First-principles data

Task: estimate the HSE06 result for the (11-20) surface of Ca3SeC3 [P-6m2] (8.1 Å film).
Answer: theoretical smallest direct gap 1.505 eV

Q: What does HSEsol give for ordered In₀.₂₅Al₀.₇₅As₀.₂₅Sb₀.₇₅ [No. 8]?
A: The theoretical smallest direct gap is 0.990 eV.

Task: estimate the PBEsol+D3 result for the (010) Al₂PN surface [No. 8] (10.4 Å film).
Answer: theoretical smallest direct gap 2.516 eV

Q: What does HSE06 give for the (010) ordered GeSe₀.₂₅Te₀.₇₅ surface [No. 13] (16.5 Å film)?
A: The theoretical smallest direct gap is 0.815 eV.

Task: estimate the EV93 result for the (100) RbCl₃ surface [No. 2] (16.5 Å film).
Answer: theoretical smallest direct gap 2.459 eV

Q: What does HSE06 give for Be₂MgP₂ [No. 164]?
A: The theoretical smallest direct gap is 3.531 eV.

Task: estimate the HISS result for the (112̄0) ordered BaCd₀.₅Zn₀.₅OS surface [No. 156] (4.1 Å film).
Answer: theoretical smallest direct gap 3.989 eV

Task: estimate the N12-SX result for TlLaSSe [No. 160].
Answer: theoretical smallest direct gap 3.161 eV